Simulation summary

1. amorphous Si3N4 with 4.3 NH2 and 4.3 NH per nm², Ge2H6 adsorbed, 1.16 nm² cell: r2SCAN+rVV10 (remark: one patch of a glass that a learned potential made; the slab has a lower form) difference in cell dipole moment, after minus before adsorption (positive if its positive end points outward) -0.24 e Å, ZPVE contribution to the adsorption energy 0.03 eV, harmonic-limit adsorption entropy at 250 °C, 1 bar -152 J/(mol K)
2. methylated amorphous SiO2 (a model of SiOCH), with 2.8 Si-CH3 and 1.4 OH per nm², acetic acid adsorbed, 1.45 nm² cell: r2SCAN+rVV10 (remark: a lower, reacted state exists; one patch of a glass that a learned potential made; the slab may have a lower form) difference in cell dipole moment, after minus before adsorption (positive if its positive end points outward) 0.00 e Å, ZPVE contribution to the adsorption energy 0.05 eV, harmonic-limit adsorption entropy at 250 °C, 1 bar -169 J/(mol K)